MACE-MPA-0 (machine-learned potential) gives LaLuCu$_2$O$_2$Te$_2$ [P4mm, #99] a formation energy of -1.90 eV/atom.

r²SCAN predicts that Al$_3$Bi$_2$SbO$_6$ [C2/m, #12] has a formation energy of -2.04 eV/atom.

GGA-PBEsol predicts that BaCd$_2$AgZn [I4mm, #107] has a formation energy of -0.22 eV/atom.

PET-OMat-S (machine-learned potential) gives LaYGa2Zn2 [P-3m1] a formation energy of -0.58 eV/atom.

LDA gives MoVAl6 [P4/mmm] a formation energy of -0.28 eV/atom.

MACE-MPA-0 (machine-learned potential) gives KNaTl$_2$Cl$_4$ [P2/m, #10] a formation energy of -1.54 eV/atom.

LDA gives indium disilicate (In$_2$Si$_2$O$_7$) [Fd$\bar{3}$m, #227] a formation energy of -2.61 eV/atom.

vdW-DF gives K$_2$Mg$_2$SbBi [P4mm, #99] a formation energy of -0.64 eV/atom.